an α-PbO<sub>2</sub>-type (TiO<sub>2</sub>)_16 cell with Al occupying 1 and P occupying 1 of the Ti positions (lowest arrangement found, stress-free) was studied in HSE06 on r2SCAN+rVV10 geometries (remark: the same calculation in r2SCAN+rVV10 missed its lab check; the rutile cell can't hold a distortion that may lower it; these methods wrongly put other TiO2 phases below rutile; the α-PbO2-type cell's phonons weren't tested), where its ΔE<sub>tot</sub> w.r.t. the rutile-type phase equals 31.3 meV per formula unit.